According to DFT-r2SCAN, B-Ho2O3 has a highest phonon frequency of 640 cm-1, a highest longitudinal phonon frequency at gamma of 638 cm-1, a mean phonon frequency of 304 cm-1, a Debye temperature of the mean phonon frequency of 583 K, a widest phonon gap of 0 cm-1 and a zero point energy of 56.6 meV/atom. In the lab, Ho2O3 (Mn2O3 type, Ia-3) shows a Debye temperature of 376.9 K (polycrystal, 298 K, from elastic constants).

At the r2SCAN+rVV10 level, LiGaN4H8 (space group #4) shows a highest phonon frequency of 3569 cm-1, a mean phonon frequency of 1123 cm-1, a Debye temperature of the mean phonon frequency of 2154 K, a widest phonon gap of 1832 cm-1, a zero point energy of 208.8 meV/atom and an isochoric specific heat at 298 K of 1.23 J/(g K).